We ran HSE06+D3 on Mo1 Se1 Te1 in No. 186 and found that its ΔE_f is -0.53 eV atom⁻¹.
We ran r2SCAN+rVV10 on Ba1 Bi1 Cd1 P1 in No. 139 and found that its ΔE_f is -0.73 eV atom⁻¹.
Experiment gives AgBiSe2 (P-3m1) a formation enthalpy of -94.1 kJ/mol (298 K, EMF). When rhombohedral AgBiSe2 in R-3m is calculated with r2SCAN meta-GGA, the ΔE_f is -0.32 eV atom⁻¹.
When Cu1 Ge1 Hf4 in No. 97 is calculated with r2SCAN meta-GGA, the ΔE_f is -0.39 eV atom⁻¹.
When NbS2 (phase not stated) is measured, the formation enthalpy is -356 kJ/mol, or -1.23 eV/atom (298.15 K). We ran r2SCAN+rVV10 on 3R-NbS2 and found that its ΔE_f is -1.22 eV atom⁻¹.
We ran DFT (PBEsol) on B1 K2 Pt2 in No. 227 and found that its ΔE_f is 0.10 eV atom⁻¹.
We ran r2SCAN+rVV10 on Br7 Cs3 Sn2 in No. 139 and found that its ΔE_f is -1.47 eV atom⁻¹.
When Hg1 S2 Ta1 in No. 187 is calculated with r2SCAN+rVV10, the ΔE_f is -0.89 eV atom⁻¹.